First-principles data

[r2SCANh] monoclinic TaCl3 in C2/m, No. 12: spin magnetic moment μS on the tantalum atom = 0.00 Bohr magnetons
[optB86b-vdW] TaFe2 in P63/mmc: spin magnetic moment μS on the tantalum atom = 0.08 Bohr magnetons, spin magnetic moment μS on the iron atom = 1.06 Bohr magnetons